## single Ti adatom at a type-A step edge (square microfacet) of Hf(0001)
transition-state theory on PBEsol results
remark: the same calculation in r2SCAN+rVV10 missed its lab check on barriers; the prefactor is assumed, and may be tenfold off
step-edge exchange rate per path for adatom descent at 25 °C: 24 s⁻¹
step-edge exchange rate per path for adatom descent at 100 °C: 3600 s⁻¹
step-edge exchange rate per path for adatom descent at 250 °C: 1.1e+06 s⁻¹
step-edge exchange rate per path for adatom descent at 400 °C: 2.7e+07 s⁻¹

## single Mo adatom at a densely packed step edge of Ag(100)
transition-state theory on PBEsol with r2SCAN+rVV10's prefactor results
remark: the same calculation in r2SCAN+rVV10 missed its lab check on barriers; the adatom is metastable, as it's lower once it enters or rearranges the surface; the prefactor is assumed, and may be tenfold off
step-edge exchange rate per path for adatom descent at 25 °C: 490000 s⁻¹
step-edge exchange rate per path for adatom descent at 100 °C: 1.1e+07 s⁻¹
step-edge exchange rate per path for adatom descent at 250 °C: 3.8e+08 s⁻¹
step-edge exchange rate per path for adatom descent at 400 °C: 2.7e+09 s⁻¹

## single Mo adatom at a type-A step edge (square microfacet) of Re(0001)
transition-state theory on PBEsol with r2SCAN+rVV10's prefactor results
remark: the same calculation in r2SCAN+rVV10 missed its lab check on barriers; the prefactor is assumed, and may be tenfold off
step-edge exchange rate per path for adatom descent at 25 °C: 28 s⁻¹
step-edge exchange rate per path for adatom descent at 100 °C: 4700 s⁻¹
step-edge exchange rate per path for adatom descent at 250 °C: 1.6e+06 s⁻¹
step-edge exchange rate per path for adatom descent at 400 °C: 4e+07 s⁻¹

## single Al adatom at a type-A step edge (square microfacet) of Rh(111)
transition-state theory on r2SCAN+rVV10 with PBEsol's prefactor results
remark: this method missed its lab check on barriers; the slab's magnetism may be an artefact; the prefactor is assumed, and may be tenfold off
step-edge exchange rate per path for adatom descent at 25 °C: 650000 s⁻¹
step-edge exchange rate per path for adatom descent at 100 °C: 1.5e+07 s⁻¹
step-edge exchange rate per path for adatom descent at 250 °C: 5.4e+08 s⁻¹
step-edge exchange rate per path for adatom descent at 400 °C: 3.9e+09 s⁻¹

## single Ru adatom at a B step (with a triangular microfacet) of fcc Co(111)
transition-state theory on RPBE results
remark: the same calculation in r2SCAN+rVV10 missed its lab check on barriers; the prefactor is assumed, and may be tenfold off
step-edge exchange rate per path for adatom descent at 25 °C: 2e+09 s⁻¹
step-edge exchange rate per path for adatom descent at 100 °C: 8e+09 s⁻¹
step-edge exchange rate per path for adatom descent at 250 °C: 3.9e+10 s⁻¹
step-edge exchange rate per path for adatom descent at 400 °C: 9.4e+10 s⁻¹

## single Mn adatom at a densely packed step edge of Ta(110)
transition-state theory on RPBE with PBEsol's prefactor results
remark: the same calculation in r2SCAN+rVV10 missed its lab check on barriers; functionals disagree on its spin; the prefactor is assumed, and may be tenfold off
step-edge exchange rate per path for adatom descent at 25 °C: 4.8 s⁻¹
step-edge exchange rate per path for adatom descent at 100 °C: 1100 s⁻¹
step-edge exchange rate per path for adatom descent at 250 °C: 520000 s⁻¹
step-edge exchange rate per path for adatom descent at 400 °C: 1.6e+07 s⁻¹

## single Au adatom at a densely packed step edge of V(110)
transition-state theory on RPBE with PBEsol's prefactor results
remark: the same calculation in r2SCAN+rVV10 missed its lab check on barriers; the program warned about an electronic state; the prefactor is assumed, and may be tenfold off
step-edge exchange rate per path for adatom descent at 25 °C: 200000 s⁻¹
step-edge exchange rate per path for adatom descent at 100 °C: 4.4e+06 s⁻¹
step-edge exchange rate per path for adatom descent at 250 °C: 1.5e+08 s⁻¹
step-edge exchange rate per path for adatom descent at 400 °C: 1.1e+09 s⁻¹

## single Pt adatom at a densely packed step edge of Al(100)
transition-state theory on PBEsol with r2SCAN+rVV10's prefactor results
remark: the same calculation in r2SCAN+rVV10 missed its lab check on barriers; the prefactor is assumed, and may be tenfold off
step-edge exchange rate per path for adatom descent at 25 °C: 6.4e+06 s⁻¹
step-edge exchange rate per path for adatom descent at 100 °C: 8.9e+07 s⁻¹
step-edge exchange rate per path for adatom descent at 250 °C: 1.8e+09 s⁻¹
step-edge exchange rate per path for adatom descent at 400 °C: 9.6e+09 s⁻¹

## a single Al adatom at a B step (with a triangular microfacet) of Pd(111)
transition-state theory on RPBE with PBEsol's prefactor results
remark: the same calculation in r2SCAN+rVV10 missed its lab check on barriers; the adatom is metastable, as it's lower once it enters or rearranges the surface; the slab's magnetism may be an artefact; the prefactor is assumed, and may be tenfold off; only a scale, as the barrier is under 3 kT
step-edge exchange rate per path for adatom descent at 25 °C: 2.8e+11 s⁻¹
step-edge exchange rate per path for adatom descent at 100 °C: 4.8e+11 s⁻¹
step-edge exchange rate per path for adatom descent at 250 °C: 8.9e+11 s⁻¹
step-edge exchange rate per path for adatom descent at 400 °C: 1.3e+12 s⁻¹

## a single Rh adatom at a B step (with a triangular microfacet) of Pt(111)
transition-state theory on PBEsol results
remark: the same calculation in r2SCAN+rVV10 missed its lab check on barriers; functionals disagree on its spin; the prefactor is assumed, and may be tenfold off
step-edge exchange rate per path for adatom descent at 25 °C: 530 s⁻¹
step-edge exchange rate per path for adatom descent at 100 °C: 47000 s⁻¹
step-edge exchange rate per path for adatom descent at 250 °C: 7.7e+06 s⁻¹
step-edge exchange rate per path for adatom descent at 400 °C: 1.3e+08 s⁻¹

## a single In adatom at a B step (with a triangular microfacet) of Zn(0001)
transition-state theory on r2SCAN+rVV10 results
remark: this method missed its lab check on barriers; the prefactor is assumed, and may be tenfold off
step-edge exchange rate per path for adatom descent at 25 °C: 1.1e+08 s⁻¹
step-edge exchange rate per path for adatom descent at 100 °C: 6.9e+08 s⁻¹
step-edge exchange rate per path for adatom descent at 250 °C: 5.4e+09 s⁻¹
step-edge exchange rate per path for adatom descent at 400 °C: 1.7e+10 s⁻¹

## single Sn adatom at a densely packed step edge of Cu(100)
transition-state theory on r2SCAN+rVV10 results
remark: this method missed its lab check on barriers; the prefactor is assumed, and may be tenfold off
step-edge exchange rate per path for adatom descent at 25 °C: 36000 s⁻¹
step-edge exchange rate per path for adatom descent at 100 °C: 1.3e+06 s⁻¹
step-edge exchange rate per path for adatom descent at 250 °C: 8.2e+07 s⁻¹
step-edge exchange rate per path for adatom descent at 400 °C: 8e+08 s⁻¹

## a single Al adatom at a close-packed step of Au(100)
transition-state theory on PBEsol with r2SCAN+rVV10's prefactor results
remark: the same calculation in r2SCAN+rVV10 missed its lab check on barriers; the prefactor is assumed, and may be tenfold off
step-edge exchange rate per path for adatom descent at 25 °C: 6e+06 s⁻¹
step-edge exchange rate per path for adatom descent at 100 °C: 1e+08 s⁻¹
step-edge exchange rate per path for adatom descent at 250 °C: 2.5e+09 s⁻¹
step-edge exchange rate per path for adatom descent at 400 °C: 1.5e+10 s⁻¹

## single Mo adatom at a type-A step edge (square microfacet) of Os(0001)
transition-state theory on r2SCAN+rVV10 results
remark: this method missed its lab check on barriers; the prefactor is assumed, and may be tenfold off
step-edge exchange rate per path for adatom descent at 25 °C: 1e-05 s⁻¹
step-edge exchange rate per path for adatom descent at 100 °C: 0.034 s⁻¹
step-edge exchange rate per path for adatom descent at 250 °C: 340 s⁻¹
step-edge exchange rate per path for adatom descent at 400 °C: 57000 s⁻¹

## single Cu adatom at a type-A step edge (square microfacet) of Ti(0001)
transition-state theory on r2SCAN+rVV10 with PBEsol's prefactor results
remark: this method missed its lab check on barriers; the prefactor is assumed, and may be tenfold off
step-edge exchange rate per path for adatom descent at 25 °C: 2.6e+08 s⁻¹
step-edge exchange rate per path for adatom descent at 100 °C: 1.6e+09 s⁻¹
step-edge exchange rate per path for adatom descent at 250 °C: 1.3e+10 s⁻¹
step-edge exchange rate per path for adatom descent at 400 °C: 4e+10 s⁻¹